When CoF3 (space group Cmmm, #65) (bands: r2scan) is calculated with DFT (r2SCAN), the width W of the frontier d bands is 4.95 eV, the strongest hopping in the frontier d bands is 0.501 eV and the spread of the frontier d orbitals' levels is 2.33 eV.
We ran DFT (r2SCAN) on Na2CoC2O6 (space group R-3, #148) (bands: r2scan) and found that its width W of the frontier d bands is 2.14 eV, its strongest hopping in the frontier d bands is 0.137 eV and its spread of the frontier d orbitals' levels is 1.77 eV.
When VCa4O5 (space group R-3m, #166) (bands: r2scan) is calculated with DFT (r2SCAN), the width W of the frontier d bands is 1.47 eV, the strongest hopping in the frontier d bands is 0.254 eV and the spread of the frontier d orbitals' levels is 0.06 eV.